Simulation summary

Dissolved Sb in NbN [P-6m2] (rich limits set by the pure elements or spontaneous vacancies, ignoring other compounds) was studied in r2SCAN (remark: not checked against measurements; this route is in doubt), where its equilibrium activation energy of diffusion as an interstitial, from its most stable site (Nb-rich) equals 11.87 eV and its equilibrium activation energy of diffusion as an interstitial, from its most stable site (N-rich) equals 14.52 eV.

An O atom (bonded to 1 In and 2 Ga; 2.45 Å from the defect) at an O vacancy with one H 3.4 Å away (charge -1; as H on metal; the missing O was bonded to 3 In and 1 Ga; the metals nearest to the vacant site are Ga at 1.5 Å, Zn at 1.9 Å, Ga at 2.2 Å, Zn at 3.2 Å and Ga at 3.3 Å) in a-InGaZnO4 was studied in r2SCAN (remark: such values missed their lab check; a learned potential made the glass; metals trap two of the electrons, and in HSE06 such forms are almost never as stable as charge +1), where its quadrupole coupling C_Q of ¹⁷O equals 6.29 MHz and its field-gradient asymmetry η equals 0.34.

the gas-phase abstraction Ir(Me-amd)(CO)2 + NH2 → Ir(CH3NC(CH3)NCH2)(CO)2 + NH3 (Me-amd: N,N'-dimethylacetamidinate) was studied in ωB97X-D3(BJ), where its activation entropy at 298 K and 1 bar (from separated reactants, doublet path) equals -181.4 J/(mol K) and its zero-point contribution to the activation enthalpy (from separated reactants, doublet path) equals 8.9 kJ/mol.

An ordered monolayer of the sulfonic acid C4H10O3S (R-SO3H → RSO3* + H*, R = butyl, H* on a surface anion) on bare α-Al2O3(1-102) (4.11 molecules per nm², 1 per cell) was studied in optB88-vdW on rev-vdW-DF2 geometries (remark: this kind of calculation missed its lab check; such changes were mostly too negative), where its change in work function on coating (the step in the vacuum level, with no band bending) equals -1.16 eV.

Within PBEsol, an ordered alloy with B on 1 of 8 Ga sites in gallium mononitride [P63mc] (hexagonal wurtzite, P3m1-symmetric Ga7BN8 cell with no net charge, stretched along [0001], free of lateral and shear stress) (remark: not checked against measurements; earlier instabilities weren't tested) is found to have an ideal tensile strength (first peak of the true stress) of 28.1 GPa, an engineering tensile strain at the peak stress of 9.4 % and a change in the ideal tensile strength from the pure host's of -16.3 %.

a single iron adatom at an A-type step, with its square microfacet, on Ni(111) was studied in transition-state theory on RPBE (remark: the same calculation in r2SCAN+rVV10 missed its lab check on barriers), where its rate per path of hopping along the step's foot (25 °C) equals 1.7e+06 s⁻¹, its rate per path of hopping along the step's foot (100 °C) equals 3.3e+07 s⁻¹, its rate per path of hopping along the step's foot (250 °C) equals 9.5e+08 s⁻¹ and its rate per path of hopping along the step's foot (400 °C) equals 6.1e+09 s⁻¹.

A Zn atom (bonded to 4 O; 2.83 Å from the defect) at an O vacancy holding two H (charge +2; as one H on metal and a hydroxyl; the missing O was bonded to 1 In and 3 Zn; nearest metals Zn at 1.9 Å, Zn at 2.0 Å, In at 2.2 Å, Zn at 2.2 Å and Zn at 2.8 Å) in amorphous In-Zn oxide (In:Zn = 1:2) was studied in LAK on r2SCAN geometries (remark: such values missed their lab check; a learned potential made the glass), where its quadrupole coupling C_Q of ⁶⁷Zn equals 31.4 MHz.

An iridium atom occupying a carbon lattice site (Ir_C) in hexagonal tungsten monocarbide [P-6m2] was studied in r2SCAN, where its Bader charge of Ir equals -0.86 e, its magnetic moment of Ir equals 0 μB, its relaxation volume equals 16.0 Å³, its shortest Ir-W distance equals 2.31 Å and its shortest Ir-C distance equals 2.41 Å.

A recoiling N atom in disilicon dinitride oxide (sinoite structure, c < b < a, PKA bonded to 3 Si, 200-atom supercell, 0 K, recoil along [-0.36 -1 0.1], 69° from the direction to a bonded neighbor, impact parameter 0.2 Å with the O atom 4.1 Å ahead) was studied in r2SCAN molecular dynamics (remark: this method missed its lab check in oxides; from the kinematics of one head-on collision with a free atom), where its minimum H ion energy to give the threshold recoil (for any lasting damage) equals 65.5 eV, its minimum He ion energy to give the threshold recoil (for any lasting damage) equals 23.7 eV, its minimum B ion energy to give the threshold recoil (for any lasting damage) equals 16.7 eV, its minimum F ion energy to give the threshold recoil (for any lasting damage) equals 16.8 eV, its minimum Ar ion energy to give the threshold recoil (for any lasting damage) equals 21.3 eV and its minimum As ion energy to give the threshold recoil (for any lasting damage) equals 30.9 eV.

the reaction Pt(CH3)3Cp(g) + CH3CH(CH3)OH(g) → Pt(s) + CH3C(CH3)O(g) + 4 C2H2(g) + 4 H2(g) was studied in rev-vdW-DF2 (remark: this method missed its lab check, putting depositions too far uphill), where its electronic reaction energy equals 9.41 eV, its reaction free energy with each gas at 1 bar (200 °C) equals 3.58 eV, its reaction free energy with each gas at 1 bar (300 °C) equals 2.60 eV and its reaction free energy with each gas at 1 bar (400 °C) equals 1.61 eV.

Within PBEsol, the band of the symmetric stretch of H bonded to B and Ge (mixed with the antisymmetric stretch of H bonded to B and Ge; one mode per cell) at the reacting site after the step B2H6(g) → BH3* + BH3(g) (at the two atoms of one dimer (bare Ge and bare Ge)) on Ge(001)-(2×1):H surface (termination intact outside the sites involved) (2.6 nm² surface cell) (remark: not checked against measurements; the product may have lower forms) is found to have an infrared intensity (per cell, field normal to the surface) of 15 km/mol.

the reactant complex of the gas-phase oxidative addition Rh(C2H4)2(acac) + HF → RhH(C2H4)2(acac)F (singlet; acac: acetylacetonate) was studied in r2SCAN-D4//ωB97X-D3(BJ) (remark: not checked against measurements), where its enthalpy at 298 K relative to the separated reactants equals -43.3 kJ/mol.